DFT results

clean (-111)-oriented slab of monoclinic ZrO2, top Zr atom (originally bonded to 6 O) carrying 4 OCH3 (the surface has 4 H on its O atoms), 1.33 nm² supercell by r²SCAN+rVV10 (remark: a state may be metastable) => outward displacement of the Zr atom 0.34 Å, number of the Zr atom's remaining bonds to the surface 4